DFT results

When an O atom (bonded to 1 In, 1 Ga and 2 Zn; 3.66 Å from the defect) at an O vacancy with one H 2.2 Å away (charge -1; as H on metal; the missing O was bonded to 2 In and 1 Zn; the metals nearest to the vacant site are Zn at 1.7 Å, In at 2.0 Å, In at 2.4 Å, Zn at 2.9 Å and Ga at 3.5 Å) in amorphous In-Ga-Zn oxide (In:Ga:Zn = 2:1:2) is calculated with r2SCAN (remark: not checked against measurements; a learned potential made the glass; metals trap two of the electrons, and in HSE06 such forms are almost never as stable as charge +1; without the cell's charged background, about 0.2 eV higher per unit of positive charge; with the core hole its sign may differ), the ΔE_B(O 1s, initial state) with respect to the pristine-film O average is 0.33 eV and the initial-state chemical shift of the O 1s XPS binding energy from the same atom's defect-free value is 0.04 eV.
We ran PBE0-D3(BJ) on r²SCAN+rVV10 geometries on the reaction Si-CH3 + H2S → Si-SH + CH4 of one molecule with one Si-CH3 bond in organosilica glass (SiCOH) with Si:CH3 = 3:1 (model composition Si30C10O55H30) (for one representative 1.84 Å Si–C bond, attacked Si coordinated by 3 O and 1 C, leaving C by 3 H and 1 Si, at 107°, 113° and 114° to the breaking bond) (remark: not checked against measurements; the glass is a bond-switching model) and found that its insertion energy of the intact molecule from the gas phase to a site beside the bond in the empty glass is -0.45 eV.
We ran LAK on r²SCAN geometries on an O atom (bonded to 3 Ga; 3.00 Å from the defect) at an O vacancy holding two H (charge +2; as one H on metal and a hydroxyl; the missing O was bonded to 3 Ga; nearest metals Ga at 1.9 Å, Ga at 2.2 Å, Ga at 2.3 Å, In at 3.5 Å and Ga at 3.7 Å) in a-In-Ga-O (cation ratio In:Ga = 1:5) (remark: such values missed their lab check; a learned potential made the glass) and found that its ¹⁷O NMR quadrupolar coupling parameter C_Q is 6.00 MHz.
We ran harmonic transition-state theory on r²SCAN+rVV10//rev-vdW-DF2 on the reaction Ni(iPr-amd)2* → Ni(CH3CH(CH3)NC(CH3)NC(CH3)CH3)(iPr-amd)* + H* on Al/Ni-terminated NiAl(110) precovered with 12.2 Al per nm² (1.64 nm² cell, iPr-amd: N,N'-diisopropylacetamidinate) (remark: the same calculation in rev-vdW-DF2 missed its lab check on clean surfaces' barriers; the surface itself rearranges; may be too fast, as any rise to the separated fragments isn't counted) and found that its log10 of the forward rate coefficient in s⁻¹ at 200 °C is 5.4, its log10 of the forward rate coefficient in s⁻¹ at 300 °C is 6.7, its log10 of the forward rate coefficient in s⁻¹ at 400 °C is 7.7 and its base-10 logarithm of the reactive sticking coefficient at 300 °C is 0.0.
When the reaction CHNH* → CH* + NH* on Si-terminated HfSi(210) (axes b < c < a) is calculated with RPBE//rev-vdW-DF2 (remark: not checked against measurements), the reaction energy E_rxn, non-interacting separate adsorbates is -0.93 eV.
When the reaction Hf(HCOO)4* → Hf vacancy + Hf(HCOO)4(g) at a top Hf atom (originally bonded to 6 F; already out on the surface, 6.3 Å from its lattice site) on fluorinated m-HfO2(-111) with 18.3 F/nm² (1.31 nm² cell of a rebuilt version of the surface) is calculated with r²SCAN+rVV10 (remark: not checked against measurements; the last uptake includes an O atom's return to its site; the surface has many rebuilt forms, and lower ones may exist; the surface is metastable, as it has a lower form), the desorption energy of the volatile etch product is 4.25 eV.
When the short-circuited TiN(111)/wz-Al0.67Sc0.33N(0001)/TiN(111) heterostructure with each electrode terminated by its Ti plane (8 cation planes thick, ordered alloy with zigzag chains of the rarer cation, rock-salt TiN strained to fit the film, single domain, with 1/3 O added for each outermost cation at its top interface) is calculated with PBEsol on r²SCAN+rVV10 geometries (remark: not checked against measurements; the electrode is strained by up to 5.6%; an interface reacted; sensitive to spin; carriers spilled into the film in r2SCAN+rVV10, so barriers and fields reflect a pinned band edge, not the interface), the difference in electron barrier height averaged over both contacts (upward minus downward polarisation) is 0.26 eV.
When the formation of Al(CH3)2* and CH3* from Al(CH3)3* on the Al/Rh-terminated (110) facet of RhAl already carrying 15.8 Rh adatoms per nm² (supercell area of 1.01 nm²) is calculated with r²SCAN+rVV10//rev-vdW-DF2 (remark: the same calculation in rev-vdW-DF2 missed its lab check on clean surfaces' barriers; a bond is so stretched that an adsorbate may be little more than its pieces; an adsorbed state may be short-lived; it may split as it lands; only an estimate, as no saddle converged; further bonds break past the saddle), the activation energy (E_a) relative to the adsorbed reactant state is 0.14 eV.
We ran detailed balance with unit sticking on r²SCAN+rVV10//rev-vdW-DF2 on CH4 adsorbed on Ti5Si3(0001) exposing both Si and Ti atoms (remark: the same calculation in rev-vdW-DF2 missed its lab check on binding energies; run without spin, with rev-vdW-DF2's change with spin added; the program warned about an electronic state) and found that its log10 k_des(200 °C) in s⁻¹ is 11.4, its log10 k_des(300 °C) in s⁻¹ is 11.7 and its log10 k_des(400 °C) in s⁻¹ is 11.9.
When Co migration by the vacancy mechanism in OsAl [Pm-3m] (on Al's site, paired with a vacancy of Al) is calculated with RPBE on r²SCAN geometries (remark: not checked against measurements; in the lowest pair an atom of Os has filled the Al vacancy and left its own site empty), the solute–vacancy binding energy (positive = attractive) is 0.31 eV.
When an ordered monolayer of the aminosilane C15H35NOSi (O-H* + R-SiMe2(NMe2) → O-SiMe2R* + HNMe2, R = 11-hydroxyundecyl) on hydroxyl-terminated α-Al2O3(0001) (bridging OH, 15.3 nm⁻²) (molecules packed at 2.56 per nm², 2 to a cell) is calculated with rev-vdW-DF2 (remark: not checked against measurements), the per-molecule reaction energy ΔE_r (from the uncoated surface and gaseous reactant, ΔE_r < 0 favorable) is -1.12 eV and the energy change per unit area on reaction of the gas with the uncoated surface (negative if energy is released) is -2.9 eV/nm².
When an O atom (bonded to 4 In; 3.43 Å from the defect) at an O vacancy (charge 0; the missing O was bonded to 4 In; nearest metals In at 1.8 Å, In at 1.9 Å, In at 2.4 Å, In at 2.5 Å and Ga at 3.5 Å) in a-In-Ga-O (cation ratio In:Ga = 2:1) is calculated with r2SCAN (remark: such values missed their lab check; a learned potential made the glass), the ¹⁷O NMR quadrupolar coupling parameter C_Q is 3.04 MHz and the asymmetry η_Q of the quadrupole coupling tensor is 0.37.